Simulation summary

Q: What does r2SCAN+U give for Ni2P3O10 (space group P21/m)?
A: The bulk modulus is 103 GPa.

Q: What does DFT (r2SCAN) give for Ge2 Ir1 Mg4 Ru1 (space group P-6m2)?
A: The bulk modulus is 103 GPa.

Q: What does r2SCAN+rVV10 give for Cu2 Mo1 O7 Se1 (space group P21/c)?
A: The bulk modulus is 63 GPa.

Q: What does DFT (r2SCAN) give for Au1 Pd1 Zn2 (space group P4/mmm)?
A: The bulk modulus is 147 GPa.

Task: estimate the DFT (r2SCAN) result for Ge1 O6 Pd1 Ru1 (space group P42nm).
Answer: bulk modulus 244 GPa

Q: What does DFT (r2SCAN) give for YZr2 (space group Cmcm)?
A: The bulk modulus is 66 GPa.

Q: What does DFT (r2SCAN) give for marcasite LiO2 (space group Pnnm)?
A: The bulk modulus is 54 GPa.

Task: estimate the r2SCAN+U result for Ba2 Ni1 O6 Ta1 (space group Fm-3m).
Answer: bulk modulus 137 GPa

Q: What does DFT (r2SCAN) give for Ba6PtAg2 (space group P21/c)?
A: The bulk modulus is 14 GPa.

Q: What does DFT (r2SCAN) give for Si5 Sr4 Zn3 (space group P-6m2)?
A: The bulk modulus is 54 GPa.

Q: What does DFT (r2SCAN) give for Ga1 Ir2 Mg1 (space group Fm-3m)?
A: The bulk modulus is 209 GPa.

Q: What does r2SCAN+rVV10 give for La6 P2 S3 Si1 (space group C2/m)?
A: The bulk modulus is 77 GPa.

Task: estimate the DFT (r2SCAN) result for Ga6 La1 Pt1 (space group P4/mmm).
Answer: bulk modulus 94 GPa

Q: What does r2SCAN+rVV10 give for TiSeS (space group R3m)?
A: The bulk modulus is 36 GPa.

Task: estimate the DFT (r2SCAN) result for Ca2 F8 Zr1 (space group I-42m).
Answer: bulk modulus 91 GPa

Task: estimate the r2SCAN+rVV10 result for Br9 Cs3 Er2 (space group R-3c).
Answer: bulk modulus 16 GPa

Q: What does DFT (r2SCAN) give for ErBi2O4Cl (space group P4/mmm)?
A: The bulk modulus is 80 GPa.

Task: estimate the DFT (r2SCAN) result for Al5 Fe2 Ti1 (space group I4/mmm).
Answer: bulk modulus 124 GPa

Q: What does DFT (r2SCAN) give for C1 In1 V3 (space group Cmcm)?
A: The bulk modulus is 145 GPa.

Task: estimate the DFT (r2SCAN) result for Al3 Cu2 Ni1 Y1 Zr2 (space group Amm2).
Answer: bulk modulus 119 GPa

Q: What does r2SCAN+rVV10 give for Ca3Zn2Bi4 (space group C2/m)?
A: The bulk modulus is 40 GPa.

Q: What does DFT (r2SCAN) give for As1 Sc4 Te3 (space group Cmmm)?
A: The bulk modulus is 71 GPa.

Q: What does DFT (r2SCAN) give for Au4 Ti1 Zn1 (space group C2/m)?
A: The bulk modulus is 149 GPa.

Task: estimate the DFT (r2SCAN) result for Ca3GaAlGe2 (space group Imm2).
Answer: bulk modulus 52 GPa